First-principles data

Within RPBE//rev-vdW-DF2, N2O adsorbed on Ir(111) precovered with 1.9 hfac per nm² (1.61 nm² cell, hfac: hexafluoroacetylacetonate) (remark: the same calculation in rev-vdW-DF2 missed its lab check on clean surfaces; the clean surface's cell may differ in width) is found to have an adsorption energy difference from the bare surface (positive if weaker) of 0.67 eV.
Ru(chd)(CO)3 adsorbed on Ru(10-15) precovered with 11.8 H per nm² (1.69 nm² cell, chd: 1,3-cyclohexadiene) was studied in optB88-vdW//rev-vdW-DF2 (remark: the same calculation in rev-vdW-DF2 missed its lab check on clean surfaces; an adsorbed state may be short-lived; it may split as it lands; it binds differently on the clean surface), where its adsorption energy difference from the bare surface (positive if weaker) equals 2.15 eV.
SiH₃SiHSiH₃ adsorption on CoSi(100) terminated by both Co and Si, bearing 1.9 preadsorbed ethylcyclopentadienyl ligands per nm² (1.56 nm² cell) was studied in r2SCAN+rVV10//rev-vdW-DF2 (remark: the same calculation in rev-vdW-DF2 missed its lab check on clean surfaces; the slab's lower magnetic state isn't used; the clean surface's cell may differ in width), where its adsorption energy difference from the bare surface (positive if weaker) equals 0.63 eV.
Within r2SCAN+rVV10//rev-vdW-DF2, chd adsorbed on Mo(110) precovered with 1.7 PhEt per nm² (1.75 nm² cell, PhEt: ethylbenzene, chd: 1,3-cyclohexadiene) (remark: the same calculation in rev-vdW-DF2 missed its lab check on clean surfaces; the search may have missed a lower arrangement of the layer; the clean surface's cell may differ in width) is found to have an adsorption energy difference from the bare surface (positive if weaker) of 0.51 eV.
SiH3 adsorbed on Ni/Si-terminated NiSi(111) precovered with 1.3 iPr-amd per nm² (1.54 nm² cell, iPr-amd: N,N'-diisopropylacetamidinate) was studied in optB88-vdW//rev-vdW-DF2 (remark: the same calculation in rev-vdW-DF2 missed its lab check on clean surfaces; the clean surface's cell may differ in width), where its adsorption energy difference from the bare surface (positive if weaker) equals 0.09 eV.
Within RPBE//rev-vdW-DF2, Co(Me-amd)2 adsorbed on Si-terminated CoSi2(111) precovered with 8.1 Cl per nm² (1.49 nm² cell, Me-amd: N,N'-dimethylacetamidinate) (remark: the same calculation in rev-vdW-DF2 missed its lab check on clean surfaces; the surface itself rearranges; includes a transfer of charge that depends on the cell, and is probably overstated; it binds differently on the clean surface) is found to have an adsorption energy difference from the bare surface (positive if weaker) of 1.27 eV.
SiH2I2 adsorbed on Si-terminated MnP-type RhSi(011) (axes b < a < c) precovered with 4.4 PF3 per nm² (1.58 nm² cell) was studied in r2SCAN+rVV10//rev-vdW-DF2 (remark: the same calculation in rev-vdW-DF2 missed its lab check on clean surfaces; an adsorbed state may be short-lived; it may split as it lands; it binds differently on the clean surface), where its adsorption energy difference from the bare surface (positive if weaker) equals 0.41 eV.
SiH₂I at Si-terminated WSi₂(112) (tetragonal polymorph) precovered by 4.8 CH₃ per nm² (1.24 nm² cell) was studied in optB88-vdW//rev-vdW-DF2 (remark: the same calculation in rev-vdW-DF2 missed its lab check on clean surfaces; the surface itself rearranges; an adsorbed state may be short-lived), where its adsorption energy difference from the bare surface (positive if weaker) equals 0.60 eV.
Within RPBE//rev-vdW-DF2, Al(CH₃)₃ adsorbed on the CH₃O-precovered Al-terminated Al₃Ta(110) surface (8.6 CH₃O/nm²) (1.4 nm² cell) (remark: the same calculation in rev-vdW-DF2 missed its lab check on clean surfaces; an adsorbed state may be short-lived; the layer has a lower arrangement that the search missed; it binds differently on the clean surface) is found to have an adsorption energy difference from the bare surface (positive if weaker) of 0.49 eV.
Within RPBE//rev-vdW-DF2, AlI₃* on Al/Ni-terminated NiAl(110) bearing 2.4 pre-adsorbed 1-dimethylamino-2-propoxide (dmap) ligands per nm² (1.64 nm² cell, dmap: 1-dimethylamino-2-propoxide) (remark: the same calculation in rev-vdW-DF2 missed its lab check on clean surfaces; it may split as it lands; the layer has a lower arrangement that the search missed; the clean surface's cell may differ in width) is found to have an adsorption energy difference from the bare surface (positive if weaker) of 1.00 eV.
SiH₃Cl adsorbed on an IrSi(011) slab (axes b < a < c), Si-terminated and precovered with 7.6 Si per nm² (1.57 nm² cell) was studied in r2SCAN+rVV10//rev-vdW-DF2 (remark: the same calculation in rev-vdW-DF2 missed its lab check on clean surfaces; an adsorbed state may be short-lived), where its adsorption energy difference from the bare surface (positive if weaker) equals 0.05 eV.
SiHCl₃ on Si-terminated C54 TiSi₂(111) with 8.8 preadsorbed Br atoms per nm² (1.36 nm² cell) was studied in rev-vdW-DF2 (remark: this method missed its lab check on clean surfaces; the surface itself rearranges; a pose with a barely broken bond is lower; an adsorbed state may be short-lived; the layer has a lower arrangement that the search missed; the search may have missed a lower arrangement of the layer; may include a further rebuilding of the surface; the layer is metastable), where its adsorption energy difference from the bare surface (positive if weaker) equals 0.01 eV.
CH3 adsorbed on Rh(111) precovered with 1.9 (Cp) per nm² (1.57 nm² cell) was studied in optB88-vdW//rev-vdW-DF2 (remark: the same calculation in rev-vdW-DF2 missed its lab check on clean surfaces; the clean surface's cell may differ in width), where its adsorption energy difference from the bare surface (positive if weaker) equals -0.01 eV.
Within rev-vdW-DF2, SiH3SiHSiH3 adsorbed on Ni-terminated δ-Ni2Si(100) (axes b < a < c) precovered with 5.7 Cl per nm² (1.05 nm² cell) (remark: this method missed its lab check on clean surfaces; a bond is so stretched that an adsorbate may be little more than its pieces; an adsorbed state may be short-lived) is found to have an adsorption energy difference from the bare surface (positive if weaker) of 2.30 eV.